| compound | space group | functional | remark | magnetization M [μB/atom] |
|---|---|---|---|---|
| K2Te | Fm-3m | r2SCAN meta-GGA | - | 0.00 |
| CaRh6As3Te | P-6m2 | DFT (PBEsol) | - | 0.00 |
| tungsten cobalt germanide WCoGe | Pnma | r2SCAN meta-GGA | - | 0.14 |
| Cs2HgO2 | I4/mmm | r²SCAN+rVV10 | - | 0.00 |
| copper beryllium gallium telluride CuBe3GaTe5 | P1 | r2SCAN meta-GGA | - | 0.00 |
| barium lanthanum oxide BaLa2O4 | P21/m | r2SCAN meta-GGA | - | 0.00 |
| intermetallic BaIn2Bi2 | P63/mmc | r2SCAN meta-GGA | - | 0.00 |
| lead nickel cobalt oxide PbNiCo3O8 | C2/m | r²SCAN+U | - | 0.00 |
| sodium tungsten chloride Na2WCl6 | P21/c | r²SCAN+U | - | 0.00 |
| sodium lithium aluminum hydride Na2LiAlH6 | P21/c | r2SCAN meta-GGA | - | 0.00 |
| intermetallic V3Ir5 | Amm2 | DFT (PBE) | - | 0.00 |
| NaRu(PO4)2 | R-3 | r2SCAN meta-GGA | - | 0.00 |
| intermetallic LiSnBi | F-43m | r2SCAN meta-GGA | - | 0.00 |
| barium titanium nitride BaTiN2 | I-42d | HSEsol | - | 0.00 |
| Ca6PbBiO2 | Fm-3m | r2SCAN meta-GGA | - | 0.00 |
| EuClF (europium fluorochloride) | P4/nmm | r²SCAN+rVV10 | the magnetic order is undecided | 2.33 |
| intermetallic CsLiPt | P63/mmc | r²SCAN+rVV10 | - | 0.00 |
| Ca2ThO4 | Pbam | r²SCAN+rVV10 | - | 0.00 |
| lanthanum gold antimonide La2Au3Sb | Pmm2 | r2SCAN meta-GGA | - | 0.00 |
| barium manganese zinc phosphide BaMnZnP2 | P42/mmc | r2SCAN meta-GGA | - | 0.00 |
| TaMn4As4F | I-4 | r²SCAN+rVV10 | - | 0.00 |
| AuS2I | P-1 | r²SCAN+D4 | - | 0.00 |
| B3PS3 | C2221 | r2SCAN meta-GGA | - | 0.00 |
| CsLiCdTe2 | P42/mmc | r2SCAN meta-GGA | - | 0.00 |